We ran r2SCAN on the (Ti(Zr)–Y(Zr)) defect complex in monoclinic ZrO2 (P21/c) (net charge -1 e) and found that its Bader charge on a single Zr atom at 4.2 Å from the defect centre is 2.65 e and its Bader charge on a single Zr atom at 4.7 Å from the defect centre is 2.65 e.
When an extra Zr atom in amorphous Mo2C (relaxed from the largest voids, mean over sites) is calculated with r2SCAN (remark: a learned potential made the glass), the Q_B(Zr) at the TS of the lowest-E_a hop is 1.45 e, the Bader atomic volume of Zr at the saddle point of the lowest-barrier jump is 12.5 Å³, the Zr magmom at the transition state of the easiest hop is 0 μ_B and the minimum Zr–neighbour separation at the saddle point of the most facile hop is 2.19 Å.